DFT results

wurtzite AlN in P63mc, C on N's site next to Mg on Al's site, charge -1, spin 1/2, about C3v symmetry, nucleus: N with 4 Al at 1.88 to 1.92 Å, 2.94 Å from the atom with the most spin, mean of 3 alike by r²SCAN on HSE06 geometries (remark: in a test radical the isotropic part was over 25% off the all-electron value) → a$_{iso}$(¹⁴N) 7.78 MHz, ¹⁴N dipolar HFCC A$_{dip}$ (A∥ = A$_{iso}$ + 2A_dip) 2.31 MHz